At the GGA-PBEsol level, ordered In0.25Ga0.25Al0.5P [P-42m, No. 111] (+2.4% uniaxial strain along [001], other dimensions held) shows a calculated E_gap of 1.32 eV.
According to LDA (VWN), TiCr5 [C2/m] (-0.8% biaxial strain in the (010) plane) has a D(E) averaged from about 0.2 eV below to about 0.2 eV above EF of 0.660 states/eV per atom.
At the LAK level, Ga2In3Sb3Te3 [Pmm2, No. 25] (remark: doubtful: it includes the strain energy of another functional's geometry) shows an energy relative to the composition-weighted average of Ga5Sb3Te3 and In5Sb3Te3 in their Pmm2 forms of 4.302 meV atom⁻¹.
At the HISS level, ordered Mg0.5Zn0.5Se [R-3m, No. 166] (remark: doubtful) shows a direction-averaged hole mass mh (harmonic mean) of 0.510 m_e.